First-principles data

tolbachite (CuCl2) by r²SCAN+rVV10 → energy of formation -0.8 eV per atom [measured: formation enthalpy -52 kcal/mol (298 K)]
TlFe3(SO4)2(OH)6 (#166) by r²SCAN+U → energy of formation -1.5 eV per atom
Ag3GeF7 (#8) by r2SCAN → energy of formation -1.9 eV per atom
Pu2O2S (#164) by r2SCAN → energy of formation -3.1 eV per atom
NaNiAsO4 (#148) by r²SCAN+U → energy of formation -1.6 eV per atom
Li2CdSiO4 (#31) by r2SCAN → energy of formation -2.4 eV per atom
Ga2(SeO4)3 (#148) by r2SCAN → energy of formation -1.0 eV per atom [measured: Ga2(SeO4)3 (phase not stated): formation enthalpy -472.8 kcal/mol (298 K)]
NaBa4Bi3O12 (#229) by r2SCAN → energy of formation -2.0 eV per atom
ZnCr2Te4 (#227) by r²SCAN+rVV10 → energy of formation -0.5 eV per atom
Rb5NpO5 (#12) by r²SCAN+rVV10 → energy of formation -2.1 eV per atom
Ni9O10 (P-1) by r²SCAN+U → energy of formation -1.1 eV per atom
W2N3 (#194) by r²SCAN+rVV10 → energy of formation -0.2 eV per atom